First-principles data

| formula | case | functional | remark | equilibrium charge state for any Fermi level position in the Si gap [e] |
|---|---|---|---|---|
| Si dangling bond (backed by three O) with added F near the interface of SiO2 on Si(001) | 3.1 Å deep in a-SiO2, measured from interface 1 | HISS | one site in one model; shallow levels aren't counted; a lower structure may be missing | 0.00 |